Crystal	Space group	Case	Theory	Remark	Result
ordered W0.5Mo0.5S2	P-6m2	neutral V_Mo, cell size N_atoms = 24	rev-vdW-DF2	doubtful: the moment doesn't fit the electron count, so bands are partly filled on this k-mesh	net spin moment of the cell 1.819 μB; largest spin moment on one atom 0.240 μB
rock-salt yttrium nitride	Fm-3m	Zr_Y, 25% Zr-doped	LDA	doubtful	net spin moment of the cell 0.072 μB; largest spin moment on one atom 0.023 μB
Sn3SiGe5C9	P31m	Sb substituting for Sn, 1 in 6	PBEsol	doubtful	net spin moment of the cell 0.112 μB; largest spin moment on one atom 0.007 μB
SnGe3Si2N8	Pm	neutral V_Ge (site 3 of 3), cell size N_atoms = 28	r2SCAN+D3(BJ)-ATM	-	net spin moment of the cell 4 μB; largest spin moment on one atom 0.702 μB
In2Ga2STe3	P3m1	Mg_In (next to 1 In and 3 S), 12.5% Mg-doped	LDA	doubtful	net spin moment of the cell 0.256 μB; largest spin moment on one atom 0.010 μB
antifluorite potassium sulfide	-	neutral Li_i, cell size N_atoms = 24	WC	doubtful	net spin moment of the cell 0.010 μB; largest spin moment on one atom 0.001 μB
Li4NF	I4_1/a	C_N, substituted fraction x = 1/8	PBEsol	-	net spin moment of the cell 0.998 μB; largest spin moment on one atom 0.316 μB
MnFeNi	I4mm	neutral Mn vacancy, 54-atom cell	PBE	doubtful	net spin moment of the cell 1.37 μB
ReSTe	I-4m2	neutral V_S, cell size N_atoms = 24	revPBE	doubtful	net spin moment of the cell 0.312 μB; largest spin moment on one atom 0.225 μB
3C-silicon carbide	F-43m	Ga_Si, substituted fraction x = 1/16	r2SCAN	doubtful	net spin moment of the cell 0.340 μB; largest spin moment on one atom 0.025 μB
Ti2N2O	Cc	C_N (site 1 of 2), 8.33% C-doped	PBEsol	-	net spin moment of the cell 0.999 μB; largest spin moment on one atom 0.255 μB
InGa3Te2Se2	P3m1	P_Te (next to 3 Ga), substituted fraction x = 1/8	PBE+D3(BJ)	doubtful	net spin moment of the cell 0.280 μB; largest spin moment on one atom 0.017 μB
SnGe2Si3N8	Pm	Bi substituting for Si (site 1 of 3), 1 in 6	optB86b-vdW	doubtful	net spin moment of the cell 0.499 μB; largest spin moment on one atom 0.088 μB
K4Ta2Sb2O11N	Amm2	dopants on nearby sites	PBEsol	-	net spin moment of the cell 2 μB; largest spin moment on one atom 0.623 μB; interaction energy of the pair (negative for attraction) -0.512 eV
magnesium sulfide	P6_3mc	neutral V_Mg (site 2 of 4), cell size N_atoms = 48	PBEsol	-	net spin moment of the cell 2 μB; largest spin moment on one atom 0.320 μB
rock-salt magnesium oxide	-	neutral V_Mg, cell size N_atoms = 54	r2SCAN	-	net spin moment of the cell 2 μB; largest spin moment on one atom 0.200 μB